DFT results

According to r2SCAN+rVV10, Sc4Zr9S24 [No. 8] has a calculated density of 3.55 g/cc, a ΔE vs. competing phases of 10 meV atom⁻¹ and a cohesive energy of the solid of 5.80 eV per atom.

According to r²SCAN, Ti4Ga2C3 [No. 166] has a calculated density of 5.30 g/cc, a cohesive energy of the solid of 6.07 eV per atom and a density of states at the Fermi level of 0.366 per eV per atom.

At the r²SCAN level, Ca2Y3Ge3 [P63/mcm] shows a calculated density of 4.53 g/cc, a ΔE vs. competing phases of 26 meV atom⁻¹, a cohesive energy of the solid of 4.37 eV per atom and a density of states at the Fermi level of 0.11 per eV per atom.

According to r2SCAN+rVV10, Y2Ge3Te6 [No. 12] has a calculated density of 5.81 g/cc and a cohesive energy of the solid of 3.99 eV per atom.

According to r²SCAN, Li2HgSiO4 [No. 7] has a calculated density of 5.57 g/cc, a ΔE vs. competing phases of 36 meV atom⁻¹ and a cohesive energy of the solid of 4.57 eV per atom.

At the r²SCAN level, Ba4Zn5As4O3 [No. 53] shows a calculated density of 5.95 g/cc, a ΔE vs. competing phases of 24 meV atom⁻¹ and a cohesive energy of the solid of 3.64 eV per atom.

At the r²SCAN level, Co7Ge4 [No. 63] shows a calculated density of 8.82 g/cc, a ΔE vs. competing phases of 100 meV atom⁻¹, a cohesive energy of the solid of 4.39 eV per atom and a density of states at the Fermi level of 0.60 per eV per atom.

According to r²SCAN, CaTiAl4 [No. 129] has a calculated density of 2.59 g/cc, a ΔE vs. competing phases of 179 meV atom⁻¹, a cohesive energy of the solid of 3.76 eV per atom and a density of states at the Fermi level of 0.74 per eV per atom.

According to r2SCAN+rVV10, MgCd2Se3 [No. 36] has a calculated density of 4.88 g/cc, a ΔE vs. competing phases of 6 meV atom⁻¹ and a cohesive energy of the solid of 3.06 eV per atom.

According to r²SCAN, Zr4C3O [Pm-3m] has a calculated density of 6.78 g/cc, a ΔE vs. competing phases of 42 meV atom⁻¹, a cohesive energy of the solid of 7.55 eV per atom and a density of states at the Fermi level of 0.24 per eV per atom.

According to r²SCAN, YSnSb4Te4 [No. 166] has a calculated density of 5.98 g/cc, a cohesive energy of the solid of 3.14 eV per atom and a density of states at the Fermi level of 0.032 per eV per atom.

At the r²SCAN level, Hf2Hg [No. 194] shows a calculated density of 13.97 g/cc, a cohesive energy of the solid of 4.48 eV per atom and a density of states at the Fermi level of 0.681 per eV per atom.